Formula, Space group, Case, Functional, Remark, Result
IrCl3 on Ir(111) with 7.8 preadsorbed NH per nm², -, lateral cell area: 1.03 nm², optB88-vdW//rev-vdW-DF2, "the same calculation in rev-vdW-DF2 missed its lab check on clean surfaces; the layer rearranges into a higher form than its reference, and a lower one may exist; an adsorbed state may be short-lived; the layer has a lower arrangement that the search missed", adsorption energy ΔE_ads (exothermic negative) -4.18 eV
the gas-phase ion-pair formation e⁻ + ReO(NMe2) → ReO⁻ + NMe2⁺ (rearranged) + e⁻, -, -, ωB97M-V//ωB97X-D3(BJ), not checked against measurements, thermodynamic energy threshold E_thr at 0 K 8.02 eV
"BAs:Zn (F-43m, [Zn] = 2.3×10²¹ cm⁻³, 6.25% of the B sublattice)", -, "regularly spaced neutral dopants, constrained to the pristine r2SCAN cell, no SO coupling", r2SCAN, not checked against measurements, hole–dopant scattering potential (rms matrix element × cell volume) for states 0.93 Å⁻¹ apart and 0.52 eV from the band edge 130 eV Å³
polar orthorhombic (Pca21) ZrO2 with Y on 12.5% of the cation sites and compensating vacancies on 3.12% of the O sites, -, "(001) layer strained biaxially by -2%, random alloy modelled by a single Zr28Y4O62 SQS, no domain walls, long axis as 1 and polarization direction as 3, fluorite taken as the nonpolar reference", PBEsol, not checked against measurements; a more distorted form of the stress-free polar phase is lower; linear only in small strains, C44 62 GPa; C55 65 GPa; C66 103 GPa
cassiterite (tin(IV) oxide), -, "vacancy–Ga complex (Vac_O–Ga_Sn), charge +2, spin 1/2, about Cs symmetry, nucleus: Sn with 6 O at 2.04 to 2.10 Å, 4.85 Å from the atom with the most spin, mean of 2 alike", HSE06, -, local spin population from Voronoi analysis 0.000 electrons
α-quartz SiO2, P3221, "C on Si's site next to F on O's site, net spin 1 μB at charge 0 and 0 μB at charge -1, in a metastable form at charge -1", r2SCAN, it has rearranged away from the named sites; such energies were too low in their lab check, "vertical excitation energy from the defect level to the CBM, initial charge state -1 3.03 eV; vertical luminescence energy for valence-band hole capture, initial defect charge -1 3.58 eV"
clean p(2×2)-reconstructed Si0.5Ge0.5(100) surface with asymmetric dimers, -, "C atom (bonded to H and 2 C) of intact adsorbed acetylacetone (enol), adsorbate coverage of 0.82 per nm²", r²SCAN+rVV10, one random arrangement of the alloy, "length of the C–H bond 1.08 Å; lower end of the C–C bond-length range 1.34 Å; length of the longest carbon–carbon bond 1.49 Å; height along the surface normal, measured from the adsorbate-free slab's topmost heavy atom 2.2 Å"
monoclinic Al7BN8, Cm, "substitutional Mn on the Al site, ordered alloy, Wyckoff position 4b coordinated by 4 N atoms at 1.90 Å on average, using elemental reservoirs", r²SCAN with HSE06 band edges, not checked against measurements, E_form (EF at midgap) 2.94 eV; stable charge state q at midgap EF 0.00 e
"CoCp2 adsorbed on fluorinated monoclinic ZrO2(-111), with 18.0 F per nm²", -, "coverage 0.75 × 10¹⁴ cm⁻², molecular state", HSE06-D3//r²SCAN+rVV10, "not checked against measurements; the gap nearly closes, so it's sensitive to the cell and method; the surface is metastable, as it has a lower form; a bond of the surface opens", adsorbate binding energy Eb (more negative = stronger binding) -1.18 eV
aqueous equilibrium [Ba(C2H5O7P2)(H2O)6]⁻ ⇌ [Ba(C2H4O7P2)(H2O)4]²⁻ + 2 H2O + H⁺, -, "ligand, in any protonation state: 1-hydroxyethane-1,1-diphosphonate", ωB97M-V/SMD//B3LYP-D4 with 12 explicit outer waters, this method missed its lab check; the method's mean absolute error on like measurements is 1.6 log units, pKa (25 °C) 6.0; ΔrG° at 25 °C 34.3 kJ/mol
"bare, unpassivated (100) MgO", -, "C atom (bonded to 2 H, O and C; one of 4 alike) of intact adsorbed Si(OEt)4, adsorbate coverage of 0.71 per nm²", r²SCAN+rVV10, -, "length of the shortest carbon–hydrogen bond 1.09 Å; distance from C to its farthest bonded H neighbor 1.10 Å; length of the C–O bond 1.43 Å; length of the C–C bond 1.51 Å; height along the surface normal, measured from the adsorbate-free slab's topmost heavy atom 3.0 Å"
zinc-blende ZnS, F-43m, "Ti interstitial, chemical potentials referenced to the elemental phases", rev-vdW-DF2 with HSE06 band edges, a lower state may be missing; not checked against measurements, E_form (EF at midgap) 1.97 eV; stable charge state q at midgap EF 2 e
titanium(III) nitride, Fm-3m, "ordered alloy formed by replacing 1 out of every 8 Ti atoms with Co, neutral Ti7CoN8 cell of symmetry Fm-3m, in tension along [100], other stresses relaxed", r2SCAN, -, transverse strain ε⊥ orthogonal to [010] and the load under an applied tensile strain of 1% -0.2 %; transverse strain ε⊥ orthogonal to [010] and the load under an applied tensile strain of 2.5% -0.5 %; transverse strain ε⊥ orthogonal to [010] and the load under an applied tensile strain of 5% -0.9 %; transverse strain ε⊥ orthogonal to [010] and the load under an applied tensile strain of 7.5% -1.3 %; transverse strain ε⊥ orthogonal to [010] and the load under an applied tensile strain of 10% -1.6 %; transverse strain ε⊥ orthogonal to [010] and the load under an applied tensile strain of 12.5% -1.9 %
"fluorinated wurtzite ZnO(0001), with 5.6 bridging F per nm²", -, "etch step *ZnF + *O + HF(g) + H2O(g) → *ZnF-F + *O-H + H2O(g), where F is shared with Zn and Zn (HF splitting its H-F bond over ZnF and O, with H2O as the proton's relay), at a site with one O that starts bonded to Zn at 1.94, Zn at 2.01, Zn at 2.04 and Zn at 2.05 Å, 1.08 nm² cell", RPBE//r²SCAN+rVV10, not checked against measurements; a barrierless path may exist; a higher saddle may lie on the way; the barrier may be largely the molecule's release from another site; the polar slab has an unscreened field; the saddle covers only a later part of the step; the saddle covers only part of the step, backward barrier from the surface-bound products 0.74 eV
the reaction Mo(N(CH3)2)4* → Mo(CH3NCH2)(N(CH3)2)3* + H* on Mo/Si-terminated tetragonal MoSi2(110), -, -, harmonic transition-state theory on RPBE//rev-vdW-DF2, -, log10 k_fwd (s⁻¹) at 200 °C 6.9; log10 k_fwd (s⁻¹) at 300 °C 8.0; log10 k_fwd (s⁻¹) at 400 °C 8.8; log10 of the reverse reaction rate per site in s⁻¹ at unit coverages and 300 °C 7.2; log10 of the probability of reaction per surface impingement from the gas at 300 °C -11.2
hydroxylated hexagonal La2O3(0001) (10.0 OH/nm²), -, "surface O atom (bonded to 2 H and 2 La; donating an H bond to Cl, donating an H bond to O; 0.2 Å above the adsorbate-free surface's top heavy atom) beside intact adsorbed MoO2Cl2, adsorbate coverage of 0.83 per nm²", r²SCAN ΔSCF on r²SCAN+rVV10 geometries, "its lab check passed, but had no case like this; one of several forms of this termination; the surface is metastable, as it has a lower form; partly dissociated, with a bond stretched by over 18%; a bond of the surface opens; a little less sure, as it converged slowly", "O 1s binding energy (referenced to the vacuum level of the adsorbate-free surface, calibrated to one measured line) 536.12 eV"
cubic ordered AlSb0.75As0.25, P-43m, "substitutional Pd on the Al site, alloy with an ordered atomic arrangement", HSE06, "spin-orbit coupling matters here, and is left out; less sure for a partly filled d or f shell; a charge may not be stable", trap level Et − Ev (-/2-) 1.29 eV; trap depth Ec − Et (-/2-) 0.14 eV
reaction Ni(iPr-dad)2* → Ni(iPr-dad)* + iPr-dad* on Ni/Si-terminated NiSi(111) precovered with 2.6 Si per nm², -, "1.54 nm² cell, iPr-dad: 1,4-diisopropyl-1,4-diazabutadiene", RPBE//rev-vdW-DF2, the saddle has no imaginary mode on a rigid slab; the surface itself rearranges; the clean surface's value is doubtful; DFT didn't follow the whole path; it binds differently on the clean surface, "coverage-induced shift of the transition-state energy from its clean-surface value, both relative to the gas phase 0.06 eV"
amorphous indium-zinc oxide (1:5 In:Zn), -, "Zn atom (bonded to 4 O at 1.89 to 2.06 Å), pristine, quenched model 3", r2SCAN, such values missed their lab check; a learned potential made the glass, ⁶⁷Zn quadrupolar coupling constant C_Q -21.1 MHz; asymmetry ηQ of the quadrupole coupling tensor 0.85
t-ZrO2:Sc (P42/nmc) with 12.5% Sc on the cation sublattice and 3.12% charge-compensating V_O on the O sublattice, -, "εxx = εyy = -2% referred to the polar phase's (001) plane, this phase's own lowest-energy orientation, one SQS realization, Zr28Sc4O62", r2SCAN, the same calculation in r2SCAN+rVV10 missed its lab check; the polar phase is strongly distorted, film energy relative to the polar orthorhombic phase (Pca2_1) film -20.0 meV per formula unit
monoclinic hafnium dioxide, P2_1/c, "W interstitial, N↑ − N↓ equivalent to 1 μB at q = +3 and 0 μB at q = +2", DD-r²SCAN, such values missed their lab check, "vertical emission energy for radiative capture of an electron by the defect in charge state +3 2.02 eV; vertical excitation energy from the defect level to the CBM, initial charge state +2 3.80 eV"
SiCl2OC(CH3)(CHC(CH3)(O)) adsorbed on Co/Si-terminated CoSi2(110), -, -, rev-vdW-DF2, -, closest C(ads)–Co(surf) contact 2.11 Å; closest O(ads)–Si(surf) contact 1.72 Å; closest C(ads)–Si(surf) contact 1.94 Å; closest Si(ads)–Co(surf) contact 2.23 Å; shortest bond from adsorbate Si to surface Si 2.72 Å; length of the longest C-C bond within the adsorbed species 1.51 Å
the reaction HCl* + O* → OH* + Cl* on Si/Ti-terminated Ti5Si3(0001), -, -, RPBE//rev-vdW-DF2, not checked against measurements; the program warned about an electronic state; an adsorbed atom has sunk below the surface, reaction energy at infinite separation of the adsorbed species -1.34 eV
4H-SiC (0001) bearing a single OH on each uppermost Si atom, -, "ordered monolayer of the aminosilane C11H19NSi (O-H* + R-SiMe2(NMe2) → O-SiMe2R* + HNMe2, R = benzyl), 2.44 molecules/nm², 1 per cell", rev-vdW-DF2, not checked against measurements; on the hexagonally stacked one of this polytype's two terraces, "SAM formation energy per molecule vs the unfunctionalized surface and gas-phase precursor (negative if exothermic) -0.37 eV; ΔE_rxn per unit area (vs uncoated surface + gas, negative if exothermic) -0.9 eV/nm²"